GGA-PBEsol run on Ba2TiTaO6 in Fm-3m, cubic (remark: without LO-TO splitting) finished: highest Γ-point phonon frequency = 743 cm^-1